formula & symmetry & case & theory & closest H-Cu contact [Å] \\
\hline
Cu & #225 & Zr_Cu + H_i defect complex, 108-site supercell, 2.07 Å apart, sharing 4 host neighbours, H beside 5 Cu & r2SCAN & 1.70 \\